Cd2SnO4 in Pbam by r²SCANh -> computed width of the largest electronic gap close to E<sub>F</sub> 1.891 eV, computed energy gap between occupied and unoccupied states 1.891 eV
Ba<sub>3</sub>Zn<sub>2</sub>Sn<sub>2</sub> in C2/m, #12, aluminum at the zinc position (AlZn), 1 in every 8 substituted by DFT (PBEsol) -> electronic density of states near the Fermi level (within about 0.4 eV) 0.693 states/eV per atom
Co<sub>6</sub>Al<sub>5</sub>CdSi<sub>3</sub> in P31m, #157, dopants on mutually distant sites by DFT (r2SCAN) -> a-axis lattice constant 6.714 Å, c lattice constant 10.05 Å, shortest Cd–Cd distance 5.024 Å
CaMgIn in Pnma, #62, neutral calcium monovacancy (VCa), 24-atom host supercell by DFT (r2SCAN) -> electronic density of states near the Fermi level (within about 0.4 eV) 0.583 states/eV per atom
NaNpCO<sub>5</sub> in Pmn2<sub>1</sub>, #31, (100) surface plane, slab thickness = 7.3 Å by DFT (PBEsol) -> surface energy σ 0.91 J m⁻²
Nb2MoCo in Fm-3m, Ti substituting for Nb, 1 in 16 by PET-OMat-S (machine-learned potential) -> substitution energy E<sub>sub</sub> -0.55 eV
Na<sub>3</sub>Mg<sub>2</sub>BiO<sub>6</sub> in C2/m, #12, neutral interstitial lithium (Li<sub>i</sub>), 36-atom host supercell, chemical potentials taken from the elemental phases by r²SCAN+D4 (remark: doubtful: it includes the strain energy of another functional's geometry) -> ΔE<sub>f</sub> -0.10 eV
AgTlO2 in R-3m, (11-20) surface, 8.6 Å film by hybrid DFT (HSE06) -> computed E<sub>g</sub>^dir 0.913 eV
FeRh<sub>2</sub>Ge in I4/mmm, #139 by MACE-MPA-0 (machine-learned potential) -> formation enthalpy -0.32 eV/atom
MgCu<sub>2</sub>Se<sub>2</sub> in R-3m, #166, (11-20) surface plane, slab thickness = 15.7 Å by DFT (r2SCAN) -> surface energy σ 0.50 J m⁻²
chalcopyrite CdSiAs<sub>2</sub> in I-42d, #122 by DFT (r2SCAN) -> elastic stiffness coefficient c<sub>33</sub> 89.25 GPa, elastic stiffness coefficient c<sub>44</sub> 47.81 GPa, Poisson's ratio (Voigt–Reuss–Hill average) 0.284, polycrystalline longitudinal elastic wave velocity v<sub>l</sub> 4.788 km/s, transverse sound velocity v<sub>t</sub> of the polycrystalline aggregate 2.632 km/s, θ<sub>D</sub>^el 302.9 K
SrBi<sub>2</sub>O<sub>6</sub> in P-31m, #162, ruthenium at the bismuth position (RuBi), 1 in every 6 substituted by vdW-DF-cx (remark: doubtful) -> computed width of the largest electronic gap close to E<sub>F</sub> 0.430 eV [experimental value: undoped SrBi2O6 (P-31m): optical gap 2.0 eV (diffuse reflectance)]
CuCN<sub>2</sub> in Cmcm, #63, freestanding sheet, 1L by rMS-RPBEl (remark: doubtful: it includes the strain energy of another functional's geometry) -> formation enthalpy 0.52 eV/atom
RhPtAl<sub>2</sub> in P4/mmm, #123 by SCAN -> volume 13.4 Å3/atom
LaZnAl in C2/m, #12, (100) surface plane, slab thickness = 7.6 Å by MACE-MPA-0 (machine-learned potential) -> surface energy σ 0.93 J m⁻²
Ca2Pt2Sn in Immm, (100) surface, 8.9 Å film by r²SCAN+SOC -> electronic density of states near the Fermi level (within about 0.2 eV) 0.648 states/eV per atom
Mg<sub>2</sub>CdS<sub>2</sub>Se in Cmc2<sub>1</sub>, #36, antimony at the magnesium position (SbMg), 1 in every 12 substituted by DFT (PBEsol) -> computed energy gap between occupied and unoccupied states 0.246 eV
Zr<sub>5</sub>Mo in P4/mmm, #123 by hybrid DFT (HSE06) (remark: doubtful: it includes the strain energy of another functional's geometry) -> formation enthalpy 0.10 eV/atom
Zr4Ti2NbBi in Amm2 by DFT (PBEsol) -> bulk modulus B<sub>0</sub> 108 GPa
graphite (C) in P63/mmc, Co substituting for C (site 1 of 2), 3.57% Co by rev-vdW-DF2 (remark: doubtful) -> net spin magnetic moment per cell 0.243 Bohr magnetons, maximum local spin moment 0.070 Bohr magnetons
Ba<sub>3</sub>Ta<sub>2</sub>TiO<sub>9</sub> in P-3m1, #164, neutral tantalum monovacancy (VTa), 45-atom host supercell by r²SCAN+SOC -> electronic density of states near the Fermi level (within about 0.4 eV) 0.148 states/eV per atom
CrTiZrN3 in I4mm by v2-sregTM -> electronic density of states near the Fermi level (within about 0.4 eV) 0.396 states/eV per atom, degree of spin polarisation around E<sub>F</sub> -9.03 %, maximum local spin moment 2.422 Bohr magnetons
Sc<sub>2</sub>GaAl<sub>2</sub>N<sub>5</sub> in R-3m, #166 by optB88-vdW -> computed width of the largest electronic gap close to E<sub>F</sub> 1.269 eV, computed energy gap between occupied and unoccupied states 1.269 eV
CsBH<sub>4</sub>, (001) thin film, ≈14-Å-thick layer with the outermost H substituted by Cl, indices in the ordered crystal's lattice basis by hybrid DFT (HSE06) -> EA 2.68 eV